Simulation summary

According to HSE06 on r2SCAN geometries, a Ga atom (neighbours O at 1.85, 1.86, 1.86 and 1.89 Å; nearest metal In at 2.98 Å; 3.29 Å from the defect) at an O vacancy (charge +2; the missing O was bonded to 3 In and 1 Zn; nearest metals In at 1.8 Å, Zn at 2.2 Å, In at 2.4 Å, In at 2.6 Å and Zn at 3.3 Å) in a-InGaZnO4 cooled at a rate of 270 × 10¹² K/s (remark: such values missed their lab check; a learned potential made the glass; includes a lasting rearrangement of the glass) has a ⁷¹Ga quadrupolar coupling constant C_Q of 24.3 MHz and an asymmetry parameter of the nuclear quadrupole interaction of 0.68.
According to r2SCAN with semicore states, a Ga atom (bonded to 5 O at 1.92 to 1.99 Å) (the lower in coupling of 2 such) in amorphous Ga2O3 (a-Ga2O3) (sample 2, generated by quenching, no defect introduced) (remark: such values missed their lab check; a learned potential made the glass) has a ⁷¹Ga quadrupolar coupling constant C_Q of -14.9 MHz.